Crystal & Symmetry & System & Functional & C-site substitutional solution enthalpy of O [eV] & Solution energy of O on the C site at saturation [eV] & Volume change per O atom substituting for C [Å³] \\
\hline
Sc$_{3}$HfC$_{2}$ & R$\bar{3}$m & O as a dilute alloying solute & r²SCAN & -6.61 & 0.24 & -5.1 \\
ScTiC & R$\bar{3}$m & O as a dilute alloying solute & r²SCAN & -7.05 & -0.20 & -5.4 \\
TaMo$_{2}$C$_{3}$ & P$\bar{6}$2m & O as a dilute alloying solute & r²SCAN & -4.03 & -0.18 & -0.5 \\
ScHf$_{4}$C$_{5}$ & I4/m & O as a dilute alloying solute & r²SCAN & -6.25 & 0.24 & -1.5 \\